DFT results

1. CdHgZn2S4 (No. 8), -3.6% equibiaxial strain in (010): DFT-PBEsol theoretical bandgap 0.79 eV